Simulation summary

With PBEsol+SOC, we obtain for CrIr7 (Fm-3m) a N(E) within ~0.2 eV of E_F of 0.912 states/eV per atom, a largest atomic spin magnetic moment of 1.806 μ_B and a maximum absolute local orbital moment of 0.069 μ_B.
Calculations on MnN (No. 139) (-2% equibiaxial strain in (100)) with PBEsol yield a mean atomic volume of 8.3 Å³/atom.